DFT results

transition-state theory on RPBE//r2SCAN+rVV10 predicts that the reaction SiH2* → SiH* + H* (decomposition of an adsorbed fragment; the group's H moves to a surface Si atom that is two bonds from its site) bridging the two atoms of one dimer (Si and Si) on otherwise clean 2×1-reconstructed Si(001) under an in-plane strain of +1.5% (2.44 nm² slab cell) (remark: r2SCAN+rVV10 missed its lab check on barriers; the path was followed in a higher electronic state) has a log10 of the rate constant of crossing the barrier in s⁻¹ (400 °C) of 5.6, a log10 of the rate constant of crossing the barrier in s⁻¹ (600 °C) of 7.3, a log10 of the rate constant of crossing the barrier in s⁻¹ (800 °C) of 8.4 and a log10 of the rate constant of crossing the barrier in s⁻¹ (1000 °C) of 9.1.

transition-state theory on HSE06-D3(BJ)//r2SCAN+rVV10 gives the reaction Si-H* + SiCl4 → Si-SiCl3* + HCl (ligand exchange on a hydrogen-ended surface) on Si0.5Ge0.5(100)-(2×1), with one H on each dimer atom (1.22 nm² cell) (remark: not checked against measurements; one random arrangement of the alloy) a log10 of the rate constant of crossing the barrier in s⁻¹ (from the adsorbed state, 300 °C) of -3.6 and a log10 of the rate constant of crossing the barrier in s⁻¹ (from the adsorbed state, 400 °C) of -1.1.

transition-state theory on HSE06-D3(BJ)//r2SCAN+rVV10 predicts that the reaction Ga(C2H5)2* → GaC2H5* + H* + C2H4(g) (β-hydride elimination; the group's β H atom goes to a surface Ga atom that is three or more bonds from its site) at two bonded surface atoms (Ga-H and As-Ga(C2H5)2) on otherwise unpassivated GaAs(110) surface (1.35 nm² slab cell) (remark: not checked against measurements; the products lie above the transition state) has a log10 of the rate constant of crossing the barrier in s⁻¹ (400 °C) of 2.7, a log10 of the rate constant of crossing the barrier in s⁻¹ (550 °C) of 4.5 and a log10 of the rate constant of crossing the barrier in s⁻¹ (700 °C) of 5.8.

transition-state theory on HSE06-D3(BJ)//r2SCAN+rVV10 gives the reaction AlCl3(g) → AlCl2* + Cl* (dissociative adsorption; AlCl2 goes to the N atom and Cl to the In atom) at two bonded surface atoms (bare In and bare N) on clean (10-10) surface of InN (1.61 nm² slab cell) (remark: r2SCAN+rVV10 missed its lab check on barriers; the saddle may be that of another motion) a log10 of the rate constant of crossing the barrier in s⁻¹ (from the adsorbed state, 400 °C) of 8.2, a log10 of the rate constant of crossing the barrier in s⁻¹ (from the adsorbed state, 550 °C) of 9.0 and a log10 of the rate constant of crossing the barrier in s⁻¹ (from the adsorbed state, 700 °C) of 9.6.

transition-state theory on r2SCAN+rVV10 gives the reaction CCTBA → CO* + C11H10Co2O5* (dissociative adsorption) on bare (-111) surface of monoclinic HfO2 (1.31 nm² slab cell) (remark: this method missed its lab check on barriers; a higher saddle may lie on the way; a lower path may exist; a more strongly bound state lies off this path) a log10 of the rate constant of crossing the barrier in s⁻¹ (from the adsorbed state, 100 °C) of -17.0, a log10 of the rate constant of crossing the barrier in s⁻¹ (from the adsorbed state, 200 °C) of -10.4, a log10 of the rate constant of crossing the barrier in s⁻¹ (from the adsorbed state, 300 °C) of -6.2 and a log10 of the rate constant of crossing the barrier in s⁻¹ (from the adsorbed state, 400 °C) of -3.2.

transition-state theory on RPBE//r2SCAN+rVV10 gives the reaction Al-O-H* + Zr(NMe2)4 → Al-O-Zr(NMe2)3* + HNMe2 (next cycle's ligand exchange; following O-H* + AlMe3 → O-AlMe2* + CH4 and then O-AlMe2* + H2O → O-AlMe(OH)* + CH4 and then O-AlMe(OH)* + H2O → O-Al(OH)2* + CH4; the grafted Al is bonded to one O and one OH of the surface) on SiO2(101) (α-cristobalite, 4.9 single silanols/nm²) (periodic cell with a 1.63 nm² cross section) (remark: r2SCAN+rVV10 missed its lab check on barriers; a lower path may exist; other bonds change too; the starting surface has a lower form) a log10 of the rate constant of crossing the barrier in s⁻¹ (from the adsorbed state, 100 °C) of 6.7, a log10 of the rate constant of crossing the barrier in s⁻¹ (from the adsorbed state, 200 °C) of 8.1, a log10 of the rate constant of crossing the barrier in s⁻¹ (from the adsorbed state, 300 °C) of 9.0 and a log10 of the rate constant of crossing the barrier in s⁻¹ (from the adsorbed state, 400 °C) of 9.6.

transition-state theory on rev-vdW-DF2//r2SCAN+rVV10 gives the reaction TaCl5 → TaCl4* + Cl* (dissociative adsorption) on adsorbate-free Pt(111) (1.07 nm² slab cell) (remark: r2SCAN+rVV10 missed its lab check on barriers; its electronic state is in doubt) a log10 of the rate constant of crossing the barrier in s⁻¹ (from the adsorbed state, 100 °C) of 10.6, a log10 of the rate constant of crossing the barrier in s⁻¹ (from the adsorbed state, 200 °C) of 11.2, a log10 of the rate constant of crossing the barrier in s⁻¹ (from the adsorbed state, 300 °C) of 11.6 and a log10 of the rate constant of crossing the barrier in s⁻¹ (from the adsorbed state, 400 °C) of 11.8.

transition-state theory on r2SCAN+rVV10 gives the reaction TiCl4 → TiCl3* + Cl* (dissociative adsorption) on monolayer MoS2, with one top S in 16 missing (1.40 nm² cell) (remark: this method missed its lab check on barriers; a spin crossing wasn't calculated; the saddle may be that of another motion) a log10 of the rate constant of crossing the barrier in s⁻¹ (from the adsorbed state, 300 °C) of 3.9 and a log10 of the rate constant of crossing the barrier in s⁻¹ (from the adsorbed state, 400 °C) of 5.0.

transition-state theory on ωB97M-V//r2SCAN+rVV10 gives the reaction O-H* + O-AlCl2* → (O)2AlCl* + HCl (later ligand exchange; following O-H* + AlCl3 → O-AlCl2* + HCl; the grafted Al is bonded to one O and two OH of the surface) on hydroxylated α-Al2O3(0001), with 15.3 bridging OH per nm² (1.37 nm² cell) (remark: r2SCAN+rVV10 missed its lab check on barriers; the products lie above the transition state) a log10 of the rate constant of crossing the barrier in s⁻¹ (100 °C) of 5.6, a log10 of the rate constant of crossing the barrier in s⁻¹ (200 °C) of 7.0, a log10 of the rate constant of crossing the barrier in s⁻¹ (300 °C) of 8.0 and a log10 of the rate constant of crossing the barrier in s⁻¹ (400 °C) of 8.7.

transition-state theory on r2SCAN+rVV10 gives the reaction NH3 → NH2* + H* (dissociative adsorption) on rutile-phase TiO2(110) without adsorbates (1.15 nm² slab cell) (remark: this method missed its lab check on barriers; sensitive to the slab's thickness) a log10 of the rate constant of crossing the barrier in s⁻¹ (from the adsorbed state, 100 °C) of 3.4, a log10 of the rate constant of crossing the barrier in s⁻¹ (from the adsorbed state, 200 °C) of 5.2, a log10 of the rate constant of crossing the barrier in s⁻¹ (from the adsorbed state, 300 °C) of 6.4 and a log10 of the rate constant of crossing the barrier in s⁻¹ (from the adsorbed state, 400 °C) of 7.3.

transition-state theory on r2SCAN+rVV10 gives the etch step (*N)3Si(NH2) + HF(g) → (*N)2SiF(NH2) + *NH (HF breaking the Si-N back bond) on a-Si3N4 surface at coverages of 4.3 nm⁻² for NH2 and 4.3 nm⁻² for NH (at the silicon atom originally bound to nitrogen at 1.73, 1.73, 1.79 and 1.79 Å, with the 1.79 Å bond being cleaved, 1.16 nm² slab model) (remark: this method missed its lab check on barriers; a higher saddle may lie on the way; its edge-sharing tetrahedra may be unusually reactive; one patch of a glass that a learned potential made; one site of one small amorphous model; the surface is metastable, as it has a lower form) a log10 of the rate constant of crossing the barrier in s⁻¹ (from the adsorbed state, 25 °C) of -3.5, a log10 of the rate constant of crossing the barrier in s⁻¹ (from the adsorbed state, 250 °C) of 3.1 and a log10 of the rate constant of crossing the barrier in s⁻¹ (from the adsorbed state, 600 °C) of 6.6.

transition-state theory on rev-vdW-DF2//r2SCAN+rVV10 gives the etch step (*Ge)GeH2(OH) + HF(g) + H2O(g) → *GeH + GeH2F(OH)(g) + H2O(g) (HF breaking the last Ge-Ge back bond, with H2O as the proton's relay) on Ge(111) with a monolayer of H (one on each outermost Ge atom) (periodic slab with a lateral area of 1.25 nm²) (remark: r2SCAN+rVV10 missed its lab check on barriers) a log10 of the rate constant of crossing the barrier in s⁻¹ (from the adsorbed state, 25 °C) of -12.6, a log10 of the rate constant of crossing the barrier in s⁻¹ (from the adsorbed state, 250 °C) of -2.2 and a log10 of the rate constant of crossing the barrier in s⁻¹ (from the adsorbed state, 600 °C) of 3.3.

transition-state theory on rev-vdW-DF2//r2SCAN+rVV10 predicts that the reaction PH3(g) → PH2* + H* (dissociative adsorption; PH2 goes to the Al atom and H to the N atom) at two top atoms that face each other across a trough (bare Al and bare N) on pristine AlN(10-10) (periodic cell with a 1.23 nm² cross section) (remark: r2SCAN+rVV10 missed its lab check on barriers) has a log10 of the rate constant of crossing the barrier in s⁻¹ (from the adsorbed state, 1100 °C) of 12.4, a log10 of the rate constant of crossing the barrier in s⁻¹ (from the adsorbed state, 1350 °C) of 12.5 and a log10 of the rate constant of crossing the barrier in s⁻¹ (from the adsorbed state, 1600 °C) of 12.7.

transition-state theory on HSE06-D3(BJ)//r2SCAN+rVV10 predicts that the ligand transfer F* + HCl → Cl* + HF, which hands Cl to a top In atom (originally bonded to 3 O and 3 F) on In2O3(111) (bixbyite, Ia-3, fluorinated surface, 3.4 F/nm²) (lateral cell area of 1.78 nm²) (remark: r2SCAN+rVV10 missed its lab check on barriers; a barrierless path may exist; the reagent may bind far more strongly at the surface's O) has a log10 of the rate constant of crossing the barrier in s⁻¹ (from the adsorbed state, 150 °C) of 7.5, a log10 of the rate constant of crossing the barrier in s⁻¹ (from the adsorbed state, 250 °C) of 8.2 and a log10 of the rate constant of crossing the barrier in s⁻¹ (from the adsorbed state, 350 °C) of 8.7.

transition-state theory on r2SCAN+rVV10 predicts that the etch step (*NH)2(*O)Si(OH) + HF(g) + HF(g) → (*NH)2SiF(OH) + *OH + HF(g) (HF breaking the Si-O back bond, with a second HF as the proton's relay) on non-crystalline Si2N2O with functional groups at areal densities of 1.7 nm⁻² (NH2), 3.4 nm⁻² (OH) and 3.4 nm⁻² (NH) (central Si with r(Si–O) = 1.62, 1.66 Å and r(Si–N) = 1.70, 1.73 Å before reaction, scissile bond 1.66 Å, A_cell = 1.18 nm²) (remark: this method missed its lab check on barriers; a higher saddle may lie on the way; a lower path may exist; its edge-sharing tetrahedra may be unusually reactive; one patch of a glass that a learned potential made; one site of one small amorphous model; the surface is metastable, as it has a lower form) has a log10 of the rate constant of crossing the barrier in s⁻¹ (from the adsorbed state, 25 °C) of -32.2, a log10 of the rate constant of crossing the barrier in s⁻¹ (from the adsorbed state, 250 °C) of -12.9 and a log10 of the rate constant of crossing the barrier in s⁻¹ (from the adsorbed state, 600 °C) of -2.7.

transition-state theory on rev-vdW-DF2//r2SCAN+rVV10 gives the reaction O-H* + MgCp2 → O-Mg(C5H5)* + CpH (first ligand exchange) on hydroxylated wurtzite ZnO(10-10) with 3.0 terminal OH, 3.0 bridging OH and 3.0 H2O per nm² (1.34 nm² slab cell) (remark: r2SCAN+rVV10 missed its lab check on barriers; a higher saddle may lie on the way; other bonds change too) a log10 of the rate constant of crossing the barrier in s⁻¹ (from the adsorbed state, 100 °C) of 9.0, a log10 of the rate constant of crossing the barrier in s⁻¹ (from the adsorbed state, 200 °C) of 9.8, a log10 of the rate constant of crossing the barrier in s⁻¹ (from the adsorbed state, 300 °C) of 10.4 and a log10 of the rate constant of crossing the barrier in s⁻¹ (from the adsorbed state, 400 °C) of 10.8.